{"formula": "Pd₃Al", "sg": "#140", "case": "(101) slab, film thickness 6.7 Å", "xc": "r2SCAN+SOC", "calculated VBM–CBM gap [eV]": 0.00}
{"formula": "FeAsTe", "sg": "P21/c", "case": "(010) surface, 6.0 Å film", "xc": "HSE06", "ionization energy [eV]": 5.69}
{"formula": "HfZr₂Zn₃", "sg": "#123", "case": "neutral O in an interstitial position (Oᵢ), 24-atom host supercell, chemical potentials taken from the elemental phases", "xc": "SevenNet-l3i5 (machine-learned potential)", "remark": "doubtful: it relaxed to a cell whose proportions differ from the given one's by over 8%", "formation enthalpy [eV]": -2.75}
{"formula": "La₂OS₂", "case": "thin film exposing the (010) face, slab thickness of about 8 Å, indexed in the ordered cell, S atoms nearest the surface replaced with Te", "xc": "PBEsol+D3(BJ)", "ionization energy [eV]": 4.35}